{"compound": "ordered Mg0.5Zn0.5O", "space_group": "Cm, monoclinic", "system": "In_Mg center (site 2 of 3), 1/6 substitution", "method": "LDA", "remark": "doubtful: the cell isn't fully relaxed", "substitution energy [eV]": 3.3}
{"compound": "MgH4ZnO4", "space_group": "P2/m, monoclinic", "system": "ultrathin sheet, 1 monolayer", "method": "PBE+D3(BJ)", "calculated smallest direct gap [eV]": 2.512}